crystal & space group & system & method & remark & result \\
\hline
TaN & P-62m & Co migration by the interstitial mechanism & optB86b-vdW on r2SCAN geometries & not checked against measurements; may not be converged with the cell's size & solution energy at the highest saddle (against bulk Co) 6.99 eV \\
titanium silicon carbide (Ti3SiC2) & P6_3/mmc, hexagonal & vacancy-mediated migration of Zr, occupying the Si lattice site, associated with a missing Si atom & PBEsol on r2SCAN geometries & the same calculation in r2SCAN missed its lab check; diffusion in real samples may be far faster & activation energy of diffusion with equilibrium vacancies (against bulk Si) 3.54 eV \\
ordered Ga0.25Al0.75P & P-43m, cubic & Cr_Al center, ordered phase of the alloy & r2SCAN & - & local moment on the Cr atom (charge -1, in its PAW sphere) 3.16 μB; local moment on the Cr atom (charge -2, in its PAW sphere) 3.45 μB \\
3C-SiC & F-43m & W on Si's site, charge +1, 1 unpaired electron, no free-carrier scattering, 1e20 defects/cm³ & r2SCAN + T-matrix and Boltzmann transport & this method missed its lab check on dopants that give free carriers; leaves out scattering by the defect's spin or reorientation; the force constants are rough & lattice thermal conductivity at 300 K (with only the defect's mass change) 178 W/(m K) \\
bare Si0.5Ge0.5(100), with buckled dimers (p(2×2)) & - & C atom (bonded to 3 H and Si; one of 6 alike) of intact adsorbed SiMe3(NHSiMe3), coverage 0.82 per nm² & r2SCAN+rVV10 & one random arrangement of the alloy & bond length C-H 1.09 Å; bond length C-Si 1.87 Å; height above the adsorbate-free surface's top heavy atom 3.1 Å \\
SiO2 on pseudomorphic Si0.5Ge0.5(001) with the in-plane lattice constant of Si & - & Si dangling bond (backed by two Si and one Ge, a centre of the Pb family) near the interface, 0.9 Å into the Si0.5Ge0.5 from interface 1, total charge 0, reaction: Si-H + HF → Si-F + H2 & RPBE & one path at one site in one model; not checked against measurements & forward barrier 1.39 eV \\
the reaction IrF6* → IrF5* + F* on Ir(111) precovered with 21.3 B per nm² & - & 1.03 nm² cell & harmonic transition-state theory on RPBE//rev-vdW-DF2 & the surface itself rearranges; an adsorbed state may be short-lived; the search may have missed a lower arrangement of the layer; may be too fast, as any rise to the separated fragments isn't counted & log10 of the forward rate constant in s⁻¹ (200 °C) 12.2; log10 of the forward rate constant in s⁻¹ (300 °C) 12.3; log10 of the forward rate constant in s⁻¹ (400 °C) 12.3 \\
antipolar orthorhombic (Pbca) HfO2 with Ba on 6.25% of the cation sites and compensating vacancies on 3.12% of the O sites & - & clamped to the polar phase's (111) plane at +2% biaxial strain, in its own lowest orientation, one quasi-random Hf30Ba2O62 cell & r2SCAN+rVV10 & not checked against measurements & energy relative to the polar Pca21 film -14.4 meV per formula unit \\
gas-phase ligand exchange MgCp2 + Al(CH3)3 → Mg(CH3)Cp + Al(CH3)2Cp & - & - & collision-limit rate theory on r2SCAN-D4//ωB97X-D3(BJ) & not checked against measurements; no saddle was found, and the real rate may be far lower; one step's saddle wasn't found in DFT & log10 of an upper bound on the rate constant in cm³ molecule⁻¹ s⁻¹ (100 °C, high-pressure limit) -20.1; log10 of an upper bound on the rate constant in cm³ molecule⁻¹ s⁻¹ (200 °C, high-pressure limit) -17.6; log10 of an upper bound on the rate constant in cm³ molecule⁻¹ s⁻¹ (300 °C, high-pressure limit) -16.0; log10 of an upper bound on the rate constant in cm³ molecule⁻¹ s⁻¹ (400 °C, high-pressure limit) -14.9 \\
Si3N4(0001) (β phase, NH2: 6.0 nm⁻², NH: 6.0 nm⁻²) & - & Si atom (in Cl2H3N2Si; bonded to N and 2 Cl, and to N of the surface) of the adsorbed product of the step N-SiCl3* + N2H4 → N-SiCl2(NHNH2)* + HCl (earlier: SiCl4 binds at N-H and loses Cl as HCl), areal coverage of 0.67 per square nanometer & HSE06 ΔSCF on r2SCAN+rVV10 geometries & its lab check passed, but had no case like this; the product may have lower forms & core-level Si 2p3/2 binding energy (from the vacuum level of the adsorbate-free surface, calibrated to one measured line) 106.79 eV; core-level Si 2p3/2 binding-energy shift (relative to the substrate's own line) 2.11 eV \\
amorphous InGaZnO4 of low density (4.75 g/cm³) & - & In atom (bonded to 5 O; 3.94 Å from the defect) at interstitial H (charge -1; as a hydroxyl; nearest metals In at 2.5 Å, Zn at 2.7 Å, Zn at 2.7 Å, In at 3.6 Å and Ga at 3.6 Å) & r2SCAN & such values missed their lab check, which had only other elements; a learned potential made the glass; metals trap two of the electrons, and in HSE06 such forms are almost never as stable as charge +1 & quadrupole coupling C_Q of ¹¹⁵In 96 MHz; field-gradient asymmetry η 0.67 \\
the transition state of the gas-phase protolysis SiHCl2NH2 + NH3 → SiHCl(NH2)2 + HCl & - & singlet path & ωB97X-D3(BJ) & - & Si-Cl distance (breaking bond) 3.19 Å; Si-Cl Mayer bond order (breaking bond) 0.15; H-N distance (breaking bond) 1.19 Å; H-N Mayer bond order (breaking bond) 0.56; Si-N distance (forming bond) 1.81 Å; Si-N Mayer bond order (forming bond) 0.90 \\
monoclinic HfO2 & P21/c & interstitial Fe, net spin 3 μB at charge +3 and 4 μB at charge +2 & HSE06 + one-dimensional multiphonon theory & a lower electronic state was found; the host also self-traps holes; the repulsion is overstated; such values missed their lab check badly, and real capture can be far faster & direct multiphonon capture cross-section at 300 K (hole capture at charge +2) 2.4e-20 cm²; direct multiphonon capture cross-section at 150 K (hole capture at charge +2) 5.1e-22 cm²; direct multiphonon capture cross-section at 450 K (hole capture at charge +2) 1.5e-19 cm²; direct multiphonon capture coefficient at 300 K (hole capture at charge +2) 1.6e-13 cm³/s; activation energy of the capture cross-section near 300 K (hole capture at charge +2) 0.13 eV \\
w-aluminum nitride & - & Ge_Al-Hf_Al pair, charge -1, spin 1/2, about Cs symmetry, nucleus: Ge with 3 N at 1.99 to 2.00 Å and 1 Hf at 2.59 Å, part of the defect, 2.59 Å from the atom with the most spin & r2SCAN on HSE06 geometries & - & quadrupole coupling eQVzz/h of ⁷³Ge 58.4 MHz; net spin on the atom (in its Voronoi cell) 0.166 electrons \\
tungsten diselenide (WSe2) & - & knocked-on selenium atom, 2H stacking, CN = 3 (W), 150-atom cell, 0 K, cell parameters from r2SCAN+rVV10, launched about 3° from a bond line but away from the bonded atom, 98° off the nearest bond, 133° to c, miss distance 2.3 Å from the Se atom 3.0 Å in front, one MD trajectory, 10.9 eV PKA & PBEsol on r2SCAN geometries & not checked against measurements & energy stored in the relaxed damage 6.26 eV \\
gaseous As(NEt2)2(OH) & - & name: bis(diethylamino)(hydroxy)arsine & ωB97X-D3(BJ) & - & Hirshfeld charge on the As atom 0.35 e; least positive Hirshfeld charge on one diethylamido ligand -0.10 e; most positive Hirshfeld charge on one diethylamido ligand -0.08 e; Hirshfeld charge on the hydroxo ligand -0.17 e \\